Task: estimate the r2SCAN result for PbO2 (lead oxide) (I4/m) (-4.5% strain along [110], no Poisson relaxation).
Answer: E_strain 9.693 meV per atom and σ (uniaxial, tension positive) -3.926 GPa

Task: estimate the GFN1-xTB (tight binding) result for TiIr7 intermetallic (Fm-3m) (+2% (001) biaxial strain, out-of-plane dimension fixed).
Answer: E_strain 16.19 meV per atom and mean in-plane normal stress in the tension-positive convention 8.057 GPa

Task: estimate the r2SCAN result for orthorhombic Bi2SiO5 (Cmc21) ([001], [010] shear strain component = +2.4%).
Answer: E_strain 1.221 meV per atom and shear stress τ 1.185 GPa

Q: What does r2SCAN give for In3Ga5P2As6 (R3m) (+1.6% biaxial strain in the (0001) plane, other dimensions held)?
A: The E_strain is 6.083 meV per atom and the mean in-plane normal stress in the tension-positive convention is 2.421 GPa.

Q: What does r2SCAN+D3(BJ)-ATM+SOC give for HfW2O8 (hafnium tungsten oxide) (P-3m1) ((0001)-plane biaxial strain: +1.6%)?
A: The E_strain is 3.033 meV per atom and the mean in-plane normal stress in the tension-positive convention is 1.884 GPa.

Q: What does optB88-vdW give for ordered Sc0.5Al0.5N (R-3m) (-2.4% [11-20] uniaxial strain)?
A: The E_strain is 7.502 meV per atom and the σ (uniaxial, tension positive) is -10.11 GPa.

Task: estimate the MACE-MPA-0 (machine-learned potential) result for CuAlSe2 (copper aluminum selenide) (P42/m) ((001)-plane biaxial strain: +2.25%).
Answer: E_strain 1.392 meV per atom and mean in-plane normal stress in the tension-positive convention 0.322 GPa

Q: What does PET-OMat-S (machine-learned potential) give for Ga2InP2As (I-4m2) (+3.6% (001) biaxial strain, out-of-plane dimension fixed)?
A: The E_strain is 25.05 meV per atom and the mean in-plane normal stress in the tension-positive convention is 4.372 GPa.

Q: What does r2SCAN+rVV10 give for CaY2SnO6 (calcium yttrium tin oxide) (R3) ((10-10)-plane biaxial strain: +4.5%)?
A: The E_strain is 35.66 meV per atom and the mean in-plane normal stress in the tension-positive convention is 8.989 GPa.

Q: What does PET-OMat-S (machine-learned potential) give for AgHg2GaS4 (silver mercury gallium sulfide) (I-42m) (+2% (001) biaxial strain, out-of-plane dimension fixed)?
A: The E_strain is 6.711 meV per atom and the mean in-plane normal stress in the tension-positive convention is 2.102 GPa.

Task: estimate the SevenNet-l3i5 (machine-learned potential) result for Co2AgAl intermetallic (P3m1) (+2% [1-100] uniaxial strain).
Answer: E_strain 1.654 meV per atom and σ (uniaxial, tension positive) 1.927 GPa

Task: estimate the rigid-ion Morse (force field) result for BaZnO2 (barium zinc oxide) (Cmcm) (+3% (010) biaxial strain, out-of-plane dimension fixed).
Answer: E_strain 15.21 meV per atom and mean in-plane normal stress in the tension-positive convention 4.899 GPa

Task: estimate the LDA result for ZnCd2Se3 (P3m1) (-3% uniaxial strain along [0001]).
Answer: E_strain 5.444 meV per atom and σ (uniaxial, tension positive) -2.216 GPa

Task: estimate the PET-OMat-S (machine-learned potential) result for MgAl2O4 spinel (Fd-3m) (-3% uniaxial strain along [111]).
Answer: E_strain 9.316 meV per atom and σ (uniaxial, tension positive) -10.26 GPa

Q: What does PET-MAD-S 1.6 (machine-learned potential) give for InAl2N3 (indium aluminum nitride) (Imm2) ((001)-plane biaxial strain: +2.4%)?
A: The E_strain is 10.08 meV per atom and the mean in-plane normal stress in the tension-positive convention is 5.483 GPa.

Task: estimate the PBEsol result for GaAl2As2Sb (I-4m2) (+2.25% uniaxial strain along [100]).
Answer: E_strain 3.524 meV per atom and σ (uniaxial, tension positive) 2.022 GPa

Task: estimate the PET-MAD-S 1.6 (machine-learned potential) result for TiWPtAl3 intermetallic (Amm2) (-3% strain along [010], no Poisson relaxation).
Answer: E_strain 9.405 meV per atom and σ (uniaxial, tension positive) -6.820 GPa

Task: estimate the r2SCAN+rVV10 result for ThOsH6 (thorium osmium hydride) (R-3m) ((10-10)-plane biaxial strain: +3%).
Answer: E_strain 9.886 meV per atom and mean in-plane normal stress in the tension-positive convention 5.855 GPa

Q: What does rev-vdW-DF2 give for ZnNaSeH (R-3m) ((11-20)-plane biaxial strain: +1.5%)?
A: The E_strain is 1.438 meV per atom and the mean in-plane normal stress in the tension-positive convention is 0.891 GPa.

Q: What does LDA give for CaRb2Cl2I2 (I4/mmm) (+2% (001) biaxial strain, out-of-plane dimension fixed)?
A: The E_strain is 5.141 meV per atom and the mean in-plane normal stress in the tension-positive convention is 1.110 GPa.

Task: estimate the PET-OMat-S (machine-learned potential) result for TiNbNi2Zn2 intermetallic (P-3m1) (-2% [1-100] uniaxial strain).
Answer: E_strain 3.517 meV per atom and σ (uniaxial, tension positive) -4.155 GPa

Task: estimate the rigid-ion Morse (force field) result for LiNbO3-type TiZnO3 (R3c) (-1.6% [1-100] uniaxial strain).
Answer: E_strain 2.381 meV per atom and σ (uniaxial, tension positive) -4.759 GPa

Task: estimate the r2SCAN result for Ba3In2O6 (I4/mmm) (+2% uniaxial strain along [110]).
Answer: E_strain 3.516 meV per atom and σ (uniaxial, tension positive) 3.223 GPa

Task: estimate the rVV10 result for Ca2PF (Pmmn) (+3% biaxial strain in the (001) plane).
Answer: E_strain 11.39 meV per atom and mean in-plane normal stress in the tension-positive convention 2.764 GPa